DFT results

Sb1 Se6 Te2 [C2/m, monoclinic] by r2SCAN+rVV10 → shortest Sb–Se bond length 2.80 Å, shortest Te–Se bond length 2.80 Å
Ca2PtGa [R3m] by r2SCAN+rVV10 → shortest Pt–Ga bond length 2.50 Å, shortest Ca–Ga bond length 3.08 Å, shortest Ca–Pt bond length 3.08 Å
Sr6Nb2O11 [P1] by r²SCAN → shortest Nb–O bond length 1.87 Å, shortest Sr–O bond length 2.40 Å
B2 CoGa by r²SCAN → shortest Co–Ga bond length 2.47 Å
TiOI [Pmmn] by r2SCAN+U+rVV10 → shortest Ti–O bond length 1.97 Å, shortest Ti–I bond length 2.78 Å
C5 N3 Zr8 [R-3m, rhombohedral] by r²SCAN → shortest Zr–C bond length 2.32 Å, shortest Zr–N bond length 2.34 Å
PrRh2P2 [P4/nmm] by r²SCAN → shortest Rh–P bond length 2.34 Å, shortest Pr–P bond length 3.12 Å
C3 O1 Y8 [R-3m, rhombohedral] by r2SCAN+rVV10 → shortest Y–C bond length 2.46 Å, shortest Y–O bond length 2.48 Å
Ba1 N2 O2 Si2 [Pbcn, orthorhombic] by r²SCAN → shortest Si–O bond length 1.61 Å, shortest Si–N bond length 1.74 Å, shortest Ba–O bond length 2.76 Å
intermetallic Dy6Mn23 [Fm-3m, cubic] by r²SCAN → nearest-neighbour spacing d(Mn–Mn) 2.60 Å, shortest Dy–Mn bond length 3.11 Å
Br2 Hf1 S2 [P-1, triclinic] by r2SCAN+rVV10 → nearest-neighbour spacing d(S–S) 2.07 Å, shortest Hf–S bond length 2.58 Å, shortest Hf–Br bond length 2.69 Å
P1 S4 V1 [C2/m, monoclinic] by r2SCAN+rVV10 → shortest P–S bond length 2.25 Å, shortest V–S bond length 2.37 Å
Au1 F1 O2 [C2221, orthorhombic] by r2SCAN+rVV10 → nearest-neighbour spacing d(O–O) 1.32 Å, shortest Au–O bond length 1.99 Å, shortest Au–F bond length 2.08 Å
CaTc2O8 [P-3m1] by r2SCAN+rVV10 → shortest Tc–O bond length 1.69 Å, shortest Ca–O bond length 2.33 Å
ordered PtTe0.5Se0.5 [R3m, rhombohedral] by r2SCAN+rVV10 → shortest Pt–Se bond length 2.46 Å, shortest Pt–Te bond length 2.58 Å
barium manganese fluoride [Cmc21, orthorhombic] by r2SCAN+U → shortest Mn–F bond length 2.07 Å, shortest Ba–F bond length 2.60 Å
ZnO2 [Pa-3] by r²SCAN → nearest-neighbour spacing d(O–O) 1.48 Å, shortest Zn–O bond length 2.10 Å
potassium magnesium antimonide KMgSb [P4/nmm, tetragonal] by r2SCAN+rVV10 → shortest Mg–Sb bond length 2.91 Å, shortest K–Sb bond length 3.61 Å
S2 Sc2 Se1 [Immm, orthorhombic] by r²SCAN → shortest Sc–S bond length 2.56 Å, shortest Sc–Se bond length 2.70 Å
cesium osmium phosphide CsOsP [P4/nmm, tetragonal] by r2SCAN+rVV10 → shortest Os–P bond length 2.34 Å, shortest Cs–P bond length 3.51 Å
intermetallic NbBi [Pmma, orthorhombic] by r2SCAN+rVV10 → nearest-neighbour spacing d(Nb–Nb) 2.81 Å, shortest Nb–Bi bond length 2.88 Å
V6O11 [P-1] by r2SCAN+U → shortest V–O bond length 1.71 Å
thallium cadmium indium chloride TlCd2InCl8 [C2/m, monoclinic] by r2SCAN+rVV10 → shortest Cd–Cl bond length 2.48 Å, shortest In–Cl bond length 2.50 Å, shortest Tl–Cl bond length 3.14 Å
CeSnOSe2 [P4/nmm] by r2SCAN+rVV10 → shortest Ce–O bond length 2.35 Å, shortest Sn–Se bond length 2.68 Å